First-principles data

crystal & symmetry & method & result & experimental value \\
\hline
Gd3Al5O12 & Ia-3d, no. 230 & r2SCAN meta-GGA & density 5.98 g/cm^3; E_hull (compound itself excluded from the hull) -7 meV atom⁻¹; crystal binding energy relative to isolated atoms 6.72 eV/atom & density 5.97 g/cm³ (garnet, theoretical density from lattice constant) \\
Rb5AgPu6Cl36 & R3, no. 146 & r2SCAN+U & density 3.35 g/cm^3; E_hull (compound itself excluded from the hull) 69 meV atom⁻¹ & - \\
ordered Ga0.75Al0.25N & P-43m, no. 215 & r2SCAN meta-GGA & K0 200 GPa & - \\
Fe14Sn9Sb & Amm2, no. 38 & r2SCAN meta-GGA & density 7.59 g/cm^3; E_hull (compound itself excluded from the hull) 181 meV atom⁻¹; crystal binding energy relative to isolated atoms 3.87 eV/atom; D(EF) 0.53 per eV per atom & - \\